## cleavage of C2H5* into CH3* and CH2* on γ-TiAl(110) terminated by Al
r²SCAN+rVV10//rev-vdW-DF2 results
remark: the same calculation in rev-vdW-DF2 missed its lab check; the slab's lower magnetic state isn't used
activation barrier from the adsorbed reactant: 1.16 eV